Computed values

α-Al2O3 (space group R-3c), H_i–H_i complex, charge +2, atom: Al with 6 O at 1.80 to 2.02 Å, part of the defect by HSE06 ΔSCF on r2SCAN geometries (remark: such values missed their lab check, which had only other elements) -> ΔBE(Al 2p) vs. defect-free bulk 1.01 eV